- bare NiSi(010), in the setting Pnma, whose b is the shortest axis, surface Ni atom (bonded to 4 Si, and to S of the adsorbate; 0.2 Å above the adsorbate-free surface's top heavy atom; one of 2 alike) beside intact adsorbed H2S, coverage 0.89 per nm²: RPBE ΔSCF on r2SCAN+rVV10 geometries (remark: its lab check passed, but had no case like this; the thin slab distorts; the surface is metastable, as it has a lower form; at best metastable, as a reacted form is lower; a bond of the surface opens) ΔE_B(Ni 2p3/2) relative to the substrate line -0.74 eV